Simulation summary

formula; space group; system; theory; substitution energy [eV]
HfWSi; Pnma, orthorhombic; Sn at the Si position, 1/8 substitution; DFT (PBEsol); 2.23
Cs2CaCl2I2; I4/mmm; Se substituting for I, 1 in 10; r2SCAN+D3(BJ); 2.73